Calculated properties

HSE06 gives the (1 0 0) surface of CuNb2O6 (P-1) (10.9 Å film) (remark: not the ground state) a largest spin moment on one atom of 0.769 μB.

PBEsol+U predicts that H2FePO5 (C2/c) (remark: not the ground state) has a largest spin moment on one atom of 4.347 μB.

r²SCAN predicts that Ru substituting for Al (4-fold site) in Ca2Al2O5 (Ima2) (1 in 8) (remark: doubtful) has a largest spin moment on one atom of 1.730 μB.

PBEsol gives the (1 0 0) surface of BaTiNiAs2 (I-4m2) (6.0 Å film) a largest spin moment on one atom of 0.513 μB.

mTASK predicts that Ba2OsHO6 (Cm) (remark: not the ground state) has a largest spin moment on one atom of 0.690 μB.

LDA gives V substituting for Pt in 1T-PtS2 (P-3m1) (16.7% V) a largest spin moment on one atom of 1.253 μB.

PBEsol gives Sr3CoRuO6 (R-3c) a largest spin moment on one atom of 2.597 μB.

r²SCAN gives the point defect P_O (next to 2 Ca and 4 Sr) in ordered Sr0.75Ca0.25O (Pm-3m) (1 in 16) (remark: doubtful) a largest spin moment on one atom of 0.594 μB.

HSE06 gives the (11-20) surface of LiTbSe2 (R-3m) (4.0 Å film) a largest spin moment on one atom of 5.923 μB.

optPBE-vdW predicts that Na2Li2RuO4 (C2/m) (remark: not the ground state) has a largest spin moment on one atom of 1.409 μB.

r2SCAN+rVV10 predicts that the (0 1 0) surface of Sr2PbO4-type Mn2GeO4 (4.6 Å film) (remark: not the ground state; doubtful: the result may have an error that comes from the set-up or the analysis) has a largest spin moment on one atom of 4.050 μB.

LDA gives the point defect H_i× in K2MgCl2I2 (I4/mmm) (35-atom cell) (remark: doubtful: differences from other cells or methods may come from unequal k-meshes, smearings or other settings) a largest spin moment on one atom of 0.293 μB.